* non-crystalline In-Ga oxide of metal composition In:Ga = 2:1, O atom (bonded to 2 In and 2 Ga; 2.52 Å from the defect) at interstitial H (charge -1; as H on metal; nearest metals Ga at 1.7 Å, In at 1.9 Å, In at 2.9 Å, In at 3.2 Å and Ga at 3.6 Å): LAK on r2SCAN geometries (remark: such values missed their lab check; a learned potential made the glass; usually not the lowest form at this charge) quadrupole coupling C_Q of ¹⁷O -2.16 MHz
* amorphous In-Zn oxide (In:Zn = 1:5), O atom (bonded to 4 Zn; 3.85 Å from the defect) at interstitial H (charge -1; as a hydroxyl; nearest metals Zn at 2.3 Å, Zn at 2.5 Å, Zn at 2.5 Å, Zn at 2.5 Å and In at 2.8 Å): HSE06 on r2SCAN geometries (remark: such values missed their lab check; a learned potential made the glass; it may ionize in a larger cell; metals trap two of the electrons, and in HSE06 such forms are almost never as stable as charge +1; includes a lasting rearrangement of the glass) quadrupole coupling C_Q of ¹⁷O -2.99 MHz
* amorphous Ga₂O₃, O atom (bonded to 3 Ga; 2.86 Å from the defect) (the lower in coupling of 2 such) at interstitial H (charge +1; as a hydroxyl; nearest metals Ga at 2.3 Å, Ga at 2.4 Å, Ga at 2.4 Å, Ga at 2.5 Å and Ga at 2.9 Å): HSE06 on r2SCAN geometries (remark: such values missed their lab check; a learned potential made the glass) quadrupole coupling C_Q of ¹⁷O 5.39 MHz
* amorphous multicomponent oxide with In, Ga and Zn cations in a mole ratio of 3:2:1, O atom (bonded to 3 In and 1 Zn; 2.85 Å from the defect) at an O vacancy holding one H (charge +1; as H on metal; the missing O was bonded to 2 In, 1 Ga and 1 Zn; nearest metals In at 2.0 Å, In at 2.1 Å, Ga at 2.7 Å, Zn at 2.9 Å and Zn at 3.0 Å): HSE06 on r2SCAN geometries (remark: such values missed their lab check; a learned potential made the glass) quadrupole coupling C_Q of ¹⁷O -3.06 MHz
* amorphous multicomponent oxide with In, Ga and Zn cations in a mole ratio of 1:2:1, O atom (bonded to 2 Ga and 1 Zn at 1.84 to 1.99 Å), pristine structure from quench run 7: r2SCAN with semicore states (remark: such values missed their lab check; a learned potential made the glass) quadrupole coupling C_Q of ¹⁷O 5.62 MHz
* non-crystalline Ga-Zn oxide of metal composition Ga:Zn = 1:2, O atom (bonded to 1 Ga and 3 Zn; 3.11 Å from the defect) at an O vacancy holding one H (charge -1; as H on metal; the missing O was bonded to 4 Zn; nearest metals Zn at 1.8 Å, Zn at 1.8 Å, Zn at 2.0 Å, Zn at 2.2 Å and Ga at 3.1 Å): LAK on r2SCAN geometries (remark: such values missed their lab check; a learned potential made the glass; it may ionize in a larger cell; metals trap two of the electrons, and in HSE06 such forms are almost never as stable as charge +1) quadrupole coupling C_Q of ¹⁷O 3.86 MHz
* non-crystalline Ga-Zn oxide of metal composition Ga:Zn = 1:1, O atom (bonded to 1 Ga and 3 Zn; 2.71 Å from the defect) at interstitial H (charge +1; as a hydroxyl; nearest metals Zn at 2.5 Å, Ga at 2.5 Å, Zn at 2.5 Å, Zn at 2.6 Å and Ga at 2.8 Å): r²SCAN (remark: such values missed their lab check; a learned potential made the glass; includes a lasting rearrangement of the glass) quadrupole coupling C_Q of ¹⁷O -2.44 MHz, field-gradient asymmetry η 0.81
* non-crystalline In-Ga oxide of metal composition In:Ga = 1:5, O atom (bonded to 3 Ga; 3.76 Å from the defect) at interstitial H (charge -1; as a hydroxyl; nearest metals Ga at 2.6 Å, In at 2.7 Å, Ga at 2.8 Å, Ga at 2.9 Å and Ga at 3.2 Å): r²SCAN (remark: such values missed their lab check; a learned potential made the glass; metals trap two of the electrons, and in HSE06 such forms are almost never as stable as charge +1; includes a lasting rearrangement of the glass; the sign means little, as η is near 1) quadrupole coupling C_Q of ¹⁷O 4.36 MHz, field-gradient asymmetry η 0.99
* amorphous In-Ga-Zn oxide (In:Ga:Zn = 1:4:1), O atom (bonded to 2 Ga and 2 Zn; to 1 Ga and 2 Zn without the defect; 3.89 Å from the defect) at an O vacancy (charge +2; the missing O was bonded to 1 In, 1 Ga and 1 Zn; nearest metals Ga at 2.0 Å, Zn at 2.3 Å, In at 2.8 Å, Ga at 3.1 Å and Zn at 3.1 Å): LAK on r2SCAN geometries (remark: such values missed their lab check; a learned potential made the glass; includes a lasting rearrangement of the glass) quadrupole coupling C_Q of ¹⁷O -3.19 MHz
* non-crystalline In-Zn oxide of metal composition In:Zn = 1:2, O atom (bonded to 2 In and 2 Zn; 3.19 Å from the defect) at interstitial H (charge -1; as a hydroxyl; nearest metals Zn at 2.4 Å, In at 2.5 Å, Zn at 2.6 Å, In at 2.7 Å and Zn at 2.7 Å): r²SCAN (remark: such values missed their lab check; a learned potential made the glass; it may ionize in a larger cell; metals trap two of the electrons, and in HSE06 such forms are almost never as stable as charge +1) quadrupole coupling C_Q of ¹⁷O 2.00 MHz, field-gradient asymmetry η 0.62
* amorphous multicomponent oxide with In, Ga and Zn cations in a mole ratio of 2:1:2, O atom (bonded to 2 In, 1 Ga and 1 Zn; to 2 In and 1 Zn without the defect; 2.64 Å from the defect) at an O vacancy with one H 2.9 Å away (charge -1; as H on metal; the missing O was bonded to 2 Ga and 1 Zn; the metals nearest to the vacant site are In at 2.1 Å, In at 2.1 Å, Zn at 2.2 Å, Zn at 3.3 Å and Ga at 3.4 Å): LAK on r2SCAN geometries (remark: such values missed their lab check; a learned potential made the glass; it may ionize in a larger cell; metals trap two of the electrons, and in HSE06 such forms are almost never as stable as charge +1; includes a lasting rearrangement of the glass) quadrupole coupling C_Q of ¹⁷O -2.09 MHz
* amorphous InGaZnO₄, O atom (bonded to 1 In and 3 Ga; to 1 In and 2 Ga without the defect; 3.43 Å from the defect) at an O vacancy holding one H (charge -1; as H on metal; the missing O was bonded to 1 In, 1 Ga and 1 Zn; nearest metals Ga at 1.7 Å, Zn at 1.7 Å, In at 2.4 Å, Ga at 2.6 Å and In at 2.9 Å): r²SCAN (remark: such values missed their lab check; a learned potential made the glass; it may ionize in a larger cell; metals trap two of the electrons, and in HSE06 such forms are almost never as stable as charge +1; the sign means little, as η is near 1) quadrupole coupling C_Q of ¹⁷O 2.81 MHz, field-gradient asymmetry η 0.96